Computed values

α-cristobalite SiO2(101) with 4.9 single silanols per nm², reaction O-Hf(NEt2)3* → O-HfH(NEt2)2* + EtN=CHMe (β-hydride elimination; following O-H* + Hf(NEt2)4 → O-Hf(NEt2)3* + HNEt2; the grafted Hf is bonded to one O and one OH of the surface), 1.63 nm² cell by transition-state theory on HSE06-D3(BJ)//r2SCAN+rVV10 (remark: not checked against measurements; the products lie above the transition state) -> log10 of k in 1/s for the activated step at a temperature of 100 °C -10.6, log10 of k in 1/s for the activated step at a temperature of 200 °C -5.7, log10 of k in 1/s for the activated step at a temperature of 300 °C -2.4, log10 of k in 1/s for the activated step at a temperature of 400 °C -0.2
Co(CO)$_3$(NO) adsorbed on silicon (100)-(2×1) terminated with one Cl per dimer atom, molecular adsorption, coverage 0.85 nm⁻² by r2SCAN+rVV10 -> q$_{ads}$ (Bader, net) 0.00 e, change in vacuum level on adsorption 0.04 eV
underdense amorphous InGaZnO$_4$ of density 5.53 g/cm³, In atom (bonded to 6 O; to 5 O without the defect; 3.28 Å from the defect) at interstitial H (charge +1; as a hydroxyl; nearest metals Ga at 2.3 Å, In at 2.8 Å, In at 2.9 Å, In at 3.2 Å and In at 3.3 Å) by r2SCAN (remark: not checked against measurements; a learned potential made the glass; without the cell's charged background, about 0.2 eV higher per unit of positive charge; with the core hole its sign may differ) -> In 1s binding energy shift in the initial-state approximation, relative to the In mean in the pristine film 0.01 eV, initial-state In 1s core-level binding energy shift relative to the same atom in the defect-free structure 0.07 eV
formation of Si(CH$_3$)$_3$ and SiH$_3$Cl from SiCl(CH$_3$)$_3$ and SiH$_3$ via gas-phase abstraction by transition-state theory with Eckart tunneling on r2SCAN-D4//ωB97X-D3(BJ) -> base-10 logarithm of the limiting high-pressure rate constant k$_∞$ in cm³ molecule⁻¹ s⁻¹ at 100 °C -25.4, base-10 logarithm of the limiting high-pressure rate constant k$_∞$ in cm³ molecule⁻¹ s⁻¹ at 200 °C -22.9, base-10 logarithm of the limiting high-pressure rate constant k$_∞$ in cm³ molecule⁻¹ s⁻¹ at 300 °C -21.2, base-10 logarithm of the limiting high-pressure rate constant k$_∞$ in cm³ molecule⁻¹ s⁻¹ at 400 °C -20.0
Ge substituting for one Al atom at a depth of 2.7 Å in Al-terminated γ-TiAl(110), indices in the basis of the four-atom cell's lattice vectors by RPBE on rescaled rev-vdW-DF2 geometries (remark: the same calculation in rev-vdW-DF2 missed its lab check on pure metals) -> substitution energy of Ge for Al relative to bulk Ge and bulk Al -0.10 eV, impurity segregation energy, E(this site) − E(same site type 5.5 Å deep) 0.05 eV
gaseous MoO2I, p = 10 Pa, p(N$_2$) = 100 Pa by unimolecular rate theory on ωB97M(2)//PBE0-D3(BJ) (remark: the same calculation in ωB97M-V missed its lab check on main-group rates) -> log10 of an upper bound on the summed rates of all one-step unimolecular decomposition channels in s⁻¹ at 100 °C -31.6, log10 of an upper bound on the summed rates of all one-step unimolecular decomposition channels in s⁻¹ at 200 °C -22.4, log10 of an upper bound on the summed rates of all one-step unimolecular decomposition channels in s⁻¹ at 300 °C -16.5, log10 of an upper bound on the summed rates of all one-step unimolecular decomposition channels in s⁻¹ at 400 °C -12.3
tetragonal Al$_4$Ca [No. 139] by RPBE (remark: not checked against measurements) -> resistivity–mean free path product for transport along a, constant-λ approximation 14.7 ×10⁻¹⁶ Ω m², product of bulk resistivity and electron mean free path for current along c, with constant mean free path 37.7 ×10⁻¹⁶ Ω m², directionally averaged resistivity–mean free path product, constant-λ approximation 18.5 ×10⁻¹⁶ Ω m²
NH$_2$- and NH-covered beta-phase Si$_3$N$_4$(0001) (6.0 and 6.0 per nm², respectively), Si atom (in ClH3NSi; bonded to H, N and Cl, and to N of the surface) of the adsorbed product of the step N-SiHCl2* + NH3 → N-SiHCl(NH2)* + HCl (earlier: SiHCl3 binds at N-H and loses Cl as HCl), 0.67 nm⁻² coverage by PBEsol ΔSCF on r2SCAN+rVV10 geometries (remark: not checked against measurements; the product may have lower forms) -> ΔBE(Si 2p3/2) vs. Si bonded to H and 3 Cl in SiHCl$_3$(g) -3.43 eV
amorphous oxide of In and Zn in the atomic ratio 2:1, O atom (bonded to 3 In and 1 Zn; 3.73 Å from the defect) at interstitial H (charge +1; as a hydroxyl; nearest metals Zn at 2.7 Å, In at 2.7 Å, In at 2.9 Å, Zn at 3.0 Å and In at 3.2 Å) by LAK on r2SCAN geometries (remark: such values missed their lab check; a learned potential made the glass; the sign means little, as η is near 1) -> electric quadrupole coupling constant C_Q of the O-17 nucleus -2.24 MHz
rutile TiO$_2$ with 2 Ti replaced by La and 1 by Mo in a supercell of 8 formula units, lowest-energy config. found, stress = 0, SG P1, ideal rutile axes, a ≤ b by r2SCAN+rVV10 (remark: not checked against measurements; the rutile cell is partly reconstructed) -> unit cell parameter a 4.981 Å, b 5.037 Å, unit-cell edge length c 3.260 Å, V/f.u. 39.52 Å^3, largest deviation of α, β or γ from 90° 11.1 deg
NiCp2 adsorbed on bare α-Al2O3(0001), molecular adsorption, coverage 0.73 nm⁻² by r2SCAN+rVV10 (remark: partly dissociated, with a bond stretched by over 18%) -> q$_{ads}$ (Bader, net) -0.16 e, change in vacuum level on adsorption 0.28 eV, size of the Hirshfeld-partitioned spin moment on the adsorbed species 1.77 Bohr magnetons
amorphous In-Zn oxide (In:Zn = 1:3), Zn atom (bonded to 4 O; 3.23 Å from the defect) at interstitial H (charge -1; as a hydroxyl; nearest metals Zn at 2.3 Å, Zn at 2.4 Å, In at 2.7 Å, Zn at 2.7 Å and Zn at 2.8 Å) by r2SCAN (remark: not checked against measurements; a learned potential made the glass; it may ionize in a larger cell; metals trap two of the electrons, and in HSE06 such forms are almost never as stable as charge +1; without the cell's charged background, about 0.2 eV higher per unit of positive charge; with the core hole its sign may differ) -> Zn 1s binding energy shift in the initial-state approximation, relative to the Zn mean in the pristine film 0.12 eV, initial-state Zn 1s core-level binding energy shift relative to the same atom in the defect-free structure 0.03 eV
SiPh(OMe)3 adsorbed on Mo(110), with half a layer of O in threefold hollows (2×1), molecular adsorption, coverage 0.55 nm⁻² by r2SCAN+rVV10 -> surface deformation energy 0.14 eV, E(adsorbate in adsorbed geometry) − E(relaxed free adsorbate) 0.25 eV, ΔE$_{int}$ of the deformed adsorbate and slab -2.11 eV, E$_c$^nl contribution to E$_{ads}$ -0.87 eV
Ge [Fd-3m], B on Ge's site at the 90° Shockley partial, Burgers vector 1/6⟨112⟩, line along ⟨110⟩, glide plane (111), core structure: glide set, with the double-period reconstruction, one defect per 16.1 Å of line by HSE06 on r2SCAN geometries (remark: the same calculation in r2SCAN missed its lab check in Si; an electronic state is unsure) -> segregation energy to the dislocation for charge state -1, sign chosen so that positive means attraction 0.38 eV
gaseous LuOCl, name: chlorooxolutetium by binary-encounter-Bethe (BEB) theory on Hartree-Fock orbitals with an ωB97M-V threshold (remark: not checked against measurements; Hartree-Fock's electronic state may differ from DFT's) -> peak electron-impact total ionization cross section (TICS) 9.47 Å², electron energy at the ionization cross section maximum 78 eV
hydroxyl-covered monoclinic ZrO$_2$($\bar{1}$11) with a bridging OH density of 4.5 × 10¹⁴ cm⁻², C atom (in C4H9S; bonded to 2 H and 2 C; one of 2 alike) of reacted BuSH (split into C4H9S (on Zr) and H (on O)), 0.75 nm⁻² coverage by PBEsol ΔSCF on r2SCAN+rVV10 geometries (remark: its lab check passed, but had no case like this; other products may be lower) -> C 1s XPS peak position on a binding-energy scale zeroed at the adsorbate-free surface's vacuum level and calibrated with one measured line 289.18 eV
tetragonal lead titanate [No. 99], Ru at an interstitial site, under the most favourable growth conditions for the dopant, Δμ_Ru = 0 eV relative to the elemental phase by r2SCAN with HSE06 band edges (remark: a lower state may be missing; not checked against measurements) -> charge-state +3 formation energy (E$_F$ at the VB maximum) -0.79 eV, charge-state +2 formation energy (E$_F$ at the VB maximum) 0.15 eV, charge-state +1 formation energy (E$_F$ at the VB maximum) 1.41 eV, charge-state 0 formation energy (E$_F$ at the VB maximum) 2.98 eV, E$_{form}$ (E$_F$ at midgap) 2.94 eV
the gas-phase reaction Si(CH3)3(OCH3) + Si(OH)3(Si(OH)3) → Si(CH3)3(Si(OH)3) + Si(OH)3(OCH3), second reactant: a molecular model of an oxygen vacancy, which is an Si-Si bond; surface modeled: silica by transition-state theory with Eckart tunneling on PBE0-D3(BJ)//ωB97X-D3(BJ) (remark: not checked against measurements) -> base-10 logarithm of the limiting high-pressure rate constant k$_∞$ in cm³ molecule⁻¹ s⁻¹ at 100 °C -36.9, base-10 logarithm of the limiting high-pressure rate constant k$_∞$ in cm³ molecule⁻¹ s⁻¹ at 200 °C -32.8, base-10 logarithm of the limiting high-pressure rate constant k$_∞$ in cm³ molecule⁻¹ s⁻¹ at 300 °C -30.1, base-10 logarithm of the limiting high-pressure rate constant k$_∞$ in cm³ molecule⁻¹ s⁻¹ at 400 °C -28.2
gas-phase dissociation MoCl4(NEtMe) → MoCl3(NEtMe) + Cl by ωB97M-V//ωB97X-D3(BJ) (remark: not checked against measurements) -> dissociation energy at 0 K 2.21 eV
gas-phase dissociation Zr(NMe2)3⁻ → Zr(NMe2)2 + NMe2⁻ by ωB97M-V//ωB97X-D3(BJ) (remark: not checked against measurements; a ground state's spin is unsure; spin-contaminated; more diffuse functions might bind the anion more) -> energy change on dissociation at 0 K 3.46 eV
SiON wet-etch step in which OH⁻ cleaves the Si-O bond of the model cluster Si(OSiH$_3$)$_2$(NH$_2$)-OSiH$_3$ in water, associative attack at 1 molar etchant, with 3 more water molecules included explicitly by PBE0-D3(BJ)/SMD//B3LYP-D4 (remark: this method missed its lab check) -> ΔG‡(25 °C, largest rise from reactants or any earlier minimum) 51.7 kJ/mol, log10 of the reaction rate per bond in 1/s from the Eyring equation at 25 °C with 1 M etchant 3.7
SiO$_2$/Si(001) stack (structure 3), Si atom (bonded to 2 O at 1.63 Å, 1 S at 2.12 Å and 1 Si at 2.31 Å; bonded to the added S; 0.1 Å into the Si from the interface) at a regular Si-Si bond with added S (charge 0; 1.5 Å into the Si from the interface) in a stack by r2SCAN ΔSCF on HSE06 geometries (remark: atoms' shifts narrowly missed their lab check; one small model of the interface; the frozen core made Si's shifts 12% too large in test molecules) -> change in the same atom's Si 2p binding energy on introducing the defect 0.71 eV
reaction BH(OH)$_2$(g) + e⁻ → BH(OH)(g) + OH⁻(g) by PBE0-D3(BJ)//ωB97X-D3(BJ) (remark: not checked against measurements) -> 0 K thermochemical threshold energy 4.63 eV
gas-phase reaction GeCl3(NMe2) → GeCl2(NMe2) + Cl by a collision-limit estimate on ωB97M-V//PBE0-D3(BJ) (remark: not checked against measurements) -> upper bound on log10(k∞/s⁻¹) at 200 °C -23.3, upper bound on log10(k∞/s⁻¹) at 300 °C -16.2, upper bound on log10(k∞/s⁻¹) at 400 °C -11.2